Computed values

| Formula | Space group | Case | Theory | Remark | Result |
|---|---|---|---|---|---|
| ordered Ta7Te3.5Se9.5 | R3, #146 | - | DFT (r2SCAN) | - | crystallographic density D_x 8.82 g/cm³; energy relative to competing phases 24 meV/atom; atomization energy per atom 5.15 eV per atom; electronic density of states at the Fermi level N(E_F) 0.28 per eV per atom |
| InPa2O6 | P-3m1 | - | r2SCAN+rVV10 | - | shear modulus 48 GPa; Young's modulus (Y) 128 GPa |
| Na1 O6 Rh1 Si2 | C2/c, #15 | (100)-oriented surface | DFT (r2SCAN) | may be polar | γ_surf 1.37 J m-2 |
| PbAl2O4 | Ama2 | - | hybrid DFT (HSE06) | - | computed energy band gap 5.26 eV |
| In1 Mo3 S2 Se1 | Pm, #6 | - | r2SCAN+rVV10 | - | crystallographic density D_x 6.26 g/cm³; energy relative to competing phases 45 meV/atom; atomization energy per atom 4.78 eV per atom |
| F1 Li1 N3 Sr2 Ta1 | Pbca, #61 | - | DFT (r2SCAN) | - | net spin moment 0.00 μB per atom |
| Cd1 Mg2 S3 | Cmc21, #36 | Na substitutional on Mg | the study of a defect (r2SCAN, against HSE06's band edges, with one trapped carrier's self-interaction removed) | - | ΔE_f of the defect at midgap under optimal growth conditions for its formation 0.59 eV |
| Ge15 Hg1 Po1 Sb32 Zn15 | P-4, #81 | - | HSEsol | - | E_form -0.02 eV per atom |